DFT results

Task: estimate the DFT (PBE) result for PbGe3 (P-4m2, #115).
Answer: atomic volume 28.5 Å³ per atom

Q: What does PET-OMAD-S (machine-learned potential) give for ordered W0.5Mo0.5Si2 (P2, #3) ((001) biaxial strain, ε = -2.4%)?
A: The atomic volume is 12.8 Å³ per atom.

Q: What does r2SCAN meta-GGA give for NbP (I4_1md, #109)?
A: The atomic volume is 16.0 Å³ per atom.

Task: estimate the PET-OMAD-S (machine-learned potential) result for Si6Ge5Sn (Cm).
Answer: atomic volume 22.1 Å³ per atom